Calculated properties

- HfO₂(1̄11) (monoclinic, hydroxylated, terminal OH 2.3/nm², bridging OH 2.3/nm²), inhibitor layer of aniline (bound by aniline + OH* → C6H6N* + H2O), 1.31 nm² supercell, coverage of 0.8 molecules/nm²: r2SCAN+rVV10 θ_vdW 0.26, largest pinhole diameter 7.9 Å, mean height of the topmost atoms of the molecules above the surface 3.2 Å
- bare Ru(0001), reaction [C4H9S]* + TiBr4 → Br* + [C4H9S]TiBr3 at a full inhibitor layer of butanethiol (bound by BuSH → C4H9S* + ½ H2; 5.7 per nm²), 1.57 nm² cell, gas at 10 Pa: transition-state theory on r2SCAN+rVV10 (remark: not checked against measurements; from a constrained structure, not a true saddle; the top may be a constrained point on the way into the layer; with estimated vibrations) log10(r_net / s⁻¹) per site at 250 °C, competing reactions neglected -20.2, log10(r_net / s⁻¹) per site at 400 °C, competing reactions neglected -15.8, log10(r_net / s⁻¹) per site at 550 °C, competing reactions neglected -12.9
- clean (100) surface of TiN, tricarbonyl(trimethylenemethane)ruthenium adsorbed on a full inhibitor layer of iodoethane (bound by EtI → C2H5* + I*; 1.7 per nm²), less one molecule per cell,, at a gas pressure of 10 Pa, in a 1.78 nm² simulation cell: transition-state theory on rev-vdW-DF2//r2SCAN+rVV10 (remark: not checked against measurements; a better pose may have been missed; its electronic state is in doubt; with estimated vibrations) log10(equilibrium coverage) of the molecularly adsorbed species at 250 °C, as a fraction of sites and with reactions neglected -6.6
- clean W(110), H2 adsorbed on a full inhibitor layer of HCOOH (bound by HCOOH → CHO2* + ½ H2; 7.4 per nm²), simulation cell cross-section 1.48 nm²: optB88-vdW//r2SCAN+rVV10 (remark: r2SCAN+rVV10 missed its lab check on layers' densities and losses) energy of molecular adsorption, with negative values meaning bound -0.12 eV
- clean Cu(111), reaction MoO2(acac)2 → MoO2(acac)* + acac* (MoO2(acac)2 = bis(acetylacetonato)dioxomolybdenum), simulation cell cross-section 1.48 nm²: rev-vdW-DF2//r2SCAN+rVV10 (remark: r2SCAN+rVV10 missed its lab check on barriers; a higher saddle may lie on the way; crowded by its periodic images; the saddle may be that of another motion) barrier height measured from the adsorbed state 1.49 eV, transition-state level, with the zero of energy at the separated reactants 0.12 eV
- amorphous SiO2 with 4.1 OH per nm², reaction O-[C3H9Si]* + GaCl3 → O-GaCl2* + [C3H9Si]Cl at a full inhibitor layer of (dimethylamino)trimethylsilane (bound by SiMe3(NMe2) + H* → SiC3H9* + C2H7N; 2.8 per nm²), less one molecule per cell,, 1.45 nm² cell, gas at 10 Pa: transition-state theory on HSE06-D3(BJ)//r2SCAN+rVV10 (remark: not checked against measurements; one patch of a glass that a learned potential made; the slab has a lower form; with estimated vibrations) log10 of the first-order rate constant for reaction of the adsorbed species, in s⁻¹, at 250 °C -3.4
- amorphous Al2O3 with 7.2 F per nm², tetrakis(ethylmethylamido)hafnium adsorbed, 2.22 nm² cell: transition-state theory on optB88-vdW//r2SCAN+rVV10 (remark: not checked against measurements; includes a rearrangement of the surface; one patch of a glass that a learned potential made; the slab has a lower form) Arrhenius Ea for molecular desorption at 250 °C 2.91 eV, common logarithm of k_des in s⁻¹ for the molecularly adsorbed species leaving intact at 150 °C -10.4, common logarithm of k_des in s⁻¹ for the molecularly adsorbed species leaving intact at 250 °C -3.7, common logarithm of k_des in s⁻¹ for the molecularly adsorbed species leaving intact at 350 °C 0.8, common logarithm of k_des in s⁻¹ for the molecularly adsorbed species leaving intact at 450 °C 4.0
- silicon (100)-(2×1) surface in which every dimer carries one NH₂ group and one hydrogen atom (NH₂ always on the same side of the row), reaction N-H* + MoO2Cl2 → N-MoO2Cl* + HCl, simulation cell cross-section 1.18 nm²: HSE06-D3(BJ)//r2SCAN+rVV10 (remark: not checked against measurements) reaction energy from the separated reactants to the separated products -0.22 eV
- (2×1)-reconstructed Si₀.₅Ge₀.₅(100) with each dimer atom capped by one H, reaction RuCp2 → Ru(C5H5)* + C5H5* (RuCp2 = bis(cyclopentadienyl)ruthenium), simulation cell cross-section 1.22 nm²: HSE06-D3(BJ)//r2SCAN+rVV10 (remark: r2SCAN+rVV10 missed its lab check on barriers; a lower path may exist; one random arrangement of the alloy; other bonds change too; the saddle covers only part of the step) barrier height measured from the adsorbed state 3.03 eV, transition-state level, with the zero of energy at the separated reactants 2.33 eV